formula; case; functional; remark; result
the aqueous cleavage of the Si-N bond of SiF3-NHBH2 (a cluster model of SiBN) by HF2⁻; 3 further explicit waters, etchant at 1 mol/L, associative path; LC-ωPBE-D3(BJ)/SMD//B3LYP-D4; "this method missed its lab check; no saddle was found, so a constrained structure stands in for it"; ΔG of TS1 for Si-F bond formation at 25 °C with respect to the separate reactants 30.6 kJ/mol
aqueous cleavage of the Si-Sb bond of SiF3-SbH2 (a cluster model of antimony-doped silicon) by F⁻; 3 further explicit waters, etchant at 1 mol/L, associative path; LC-ωPBE-D3(BJ)/SMD//B3LYP-D4; "this method missed its lab check; no saddle was found, so a constrained structure stands in for it"; ΔG of TS1 for Si-F bond formation at 25 °C with respect to the separate reactants 35.2 kJ/mol
solution-phase Si-Si bond oxidation of Si(SiH₃)(OH)₂-SiH₃ (Si cluster model, oxidizer: H₂O₂, solvent: water); 2 further explicit waters, etchant at 1 mol/L, multistep oxidation; ωB97M-V/C-PCM//B3LYP-D4; "this method missed its lab check; in ωB97M-V/SMD it lies below a neighboring minimum, so is no barrier from that side"; "G(TS1) − ΣG(isolated reactants) at 25 °C (Si–O bond formation and 2 H transfers) 85.6 kJ/mol; ΔG of TS2 vs. separated reactants (H transfer, 25 °C) 78.2 kJ/mol"
Si-C oxidation in Si(OH)F₂-CH₂SiH₃ (SiC or SiCO cluster model) by H₂SO₅, aqueous; 3 further explicit waters, etchant at 1 mol/L, its parts already together, multistep oxidation; ωB97M-V/SMD//B3LYP-D4; "this method missed its lab check; in ωB97M-V/SMD it lies below a neighboring minimum, so is no barrier from that side"; Gibbs energy of activation for TS1 measured from the separated reactants (Si-O formation and H transfer, 25 °C) 66.1 kJ/mol
aqueous-phase scission of the zirconium–oxygen bond in Zr(OH)₃-OZr(OH)₃ (a molecular model for ZrO₂) by H₂SO₄; 3 further explicit waters, etchant at 1 mol/L, its parts already together, a path on which the metal first binds the new group; PBE0-D3(BJ)/SMD//B3LYP-D4; "this method missed its lab check; includes the metal's uptake of water; the metal may hold too few waters; forms with a further bridge, which can be much lower, were left out"; "ΔG of TS1 for Zr-O bond formation at 25 °C with respect to the separate reactants -85.2 kJ/mol; ΔG of the second intermediate vs. separated reactants (bond intact, new ligand other than H2O on the metal, 25 °C) -127.8 kJ/mol; third-intermediate free energy relative to infinitely separated reactants (non-water ligand added to the metal, bond still intact, T = 25 °C) -99.8 kJ/mol"
etch reaction of Ge(GeH₃)₃-GeH₃ with N(CH₃)₄⁺/OH⁻ (germanium cluster model, Ge-Ge bond breaking, aqueous); 3 further explicit waters, etchant at 1 mol/L, its parts already together, direct path with no adduct; ωB97M-V/SMD//B3LYP-D4; "this method missed its lab check; no saddle was found, so a constrained structure stands in for it"; free energy of TS1 (forming Ge-O, breaking Ge-Ge) relative to isolated reactants at 25 °C 90.9 kJ/mol
water-phase oxidation of Si-Si in the silicon model cluster SiHF₂-SiH₃ by H₂O₂ with the F⁻ anion; 3 further explicit waters, etchant at 1 mol/L, its parts already together, multistep oxidation; ωB97M-V/SMD//B3LYP-D4; "this method missed its lab check; no saddle was found, so a constrained structure stands in for it"; ΔG of TS1 for Si-O bond formation at 25 °C with respect to the separate reactants 14.3 kJ/mol
the aqueous cleavage of the Si-O bond of SiF3-OSiH3 (a cluster model of SiO2) by acid hydrolysis with H3O⁺; 2 further explicit waters, etchant at 1 mol/L, associative path; ωB97M-V/C-PCM//B3LYP-D4; "this method missed its lab check; the vibrations don't confirm a saddle; probably too high, as the hydronium must stay beside the bond"; ΔG of TS1 for Si-O bond formation at 25 °C with respect to the separate reactants 71.9 kJ/mol
H₃PO₄-assisted hydrolysis of the Si-O bond of Si(CH₂OH)(OH)₂-OSiH₃ in water (cluster model of a low-k film or silane monolayer); 3 further explicit waters, etchant at 1 mol/L, associative path; r2SCAN-D4/SMD//B3LYP-D4; "this method missed its lab check; in ωB97M-V/SMD it lies below a neighboring minimum, so is no barrier from that side; a structure keeps a stray imaginary mode"; Gibbs energy of activation for TS1 measured from the separated reactants (Si-O formation and H transfer, 25 °C) 51.0 kJ/mol
reaction of the F⁻ anion with GeH₂(SiH₃)–SiH₃ (model compound for SiGe) that cleaves the Ge–Si linkage in water; 6 further explicit waters, etchant at 1 mol/L, direct path with no adduct; ωB97M-V/SMD//B3LYP-D4; "this method missed its lab check; no saddle was found, so a constrained structure stands in for it"; "G_rel of the first TS (Ge-F forming, Ge-Si breaking) at 25 °C, referenced to the free reactants 158.8 kJ/mol; relative free energy of TS2 at 25 °C (Ge-O bond formation, separated reactants taken as zero) 161.0 kJ/mol"
the aqueous cleavage of the Si-N bond of SiF3-N(SiH3)2 (a cluster model of silicon nitride) by HF; 6 further explicit waters, etchant at 1 mol/L, associative path; LC-ωPBE-D3(BJ)/SMD//B3LYP-D4; "this method missed its lab check; no saddle was found, so a constrained structure stands in for it"; Gibbs energy of activation for TS1 measured from the separated reactants (Si-F formation and H transfer, 25 °C) 32.6 kJ/mol
the aqueous cleavage of the Si-N bond of Si(NH2)F2-NH2 (a cluster model of silicon nitride) by HF with H3O⁺; 3 further explicit waters, etchant at 1 mol/L, its parts already together, associative path; PBE0-D3(BJ)/SMD//B3LYP-D4; this method missed its lab check; Gibbs energy of activation for TS1 measured from the separated reactants (Si-F formation and H transfer, 25 °C) 16.4 kJ/mol
aqueous Al(OH)₂(H₂O)-NHAl(OH)₂(H₂O) + HF₂⁻ reaction (Al–N cleavage, AlN cluster model); 3 further explicit waters, etchant at 1 mol/L, a path on which the metal first binds the new group; DLPNO-CCSD(T)/CBS//B3LYP-D4 plus ωB97M-V/SMD solvation; "this method missed its lab check; includes the metal's uptake of water; the metal may hold too few waters; forms with a further bridge, which can be much lower, were left out"; "ΔG of TS1 for Al-F bond formation at 25 °C with respect to the separate reactants 26.0 kJ/mol; relative free energy of TS2 at 25 °C (Al-F bond formation, separated reactants taken as zero) -17.8 kJ/mol"
aqueous-phase scission of the silicon–germanium bond in SiF₃-Ge(GeH₃)₃ (a molecular model for SiGe) by HF; 3 further explicit waters, etchant at 1 mol/L, associative path; PBE0-D3(BJ)/SMD//B3LYP-D4; "this method missed its lab check; in ωB97M-V/SMD it lies below a neighboring minimum, so is no barrier from that side"; Gibbs energy of activation for TS1 measured from the separated reactants (Si-F formation and H transfer, 25 °C) 33.6 kJ/mol
aqueous-phase scission of the indium–antimony bond in In(OH)₂(H₂O)-SbH₂ (a molecular model for InSb) by HBr; 3 further explicit waters, etchant at 1 mol/L, its parts already together, a path on which the metal first binds the new group; ωB97M-V/C-PCM//B3LYP-D4; "this method missed its lab check; the vibrations don't confirm a saddle; includes the metal's uptake of water; the metal may hold too few waters"; ΔG of TS1 for In-Br bond formation at 25 °C with respect to the separate reactants -69.1 kJ/mol
H₃PO₄-facilitated water attack on cluster-modeled SiGe (SiH(OH)₂-GeH₃) with Si-Ge bond rupture in an aqueous medium; 3 further explicit waters, etchant at 1 mol/L, associative path; ωB97M-V/C-PCM//B3LYP-D4; "this method missed its lab check; in ωB97M-V/SMD it lies below a neighboring minimum, so is no barrier from that side"; "Gibbs energy of activation for TS1 measured from the separated reactants (Si-O formation and H transfer, 25 °C) 82.5 kJ/mol; G(TS3, H transfer) − G(isolated reactants) at 25 °C 55.1 kJ/mol"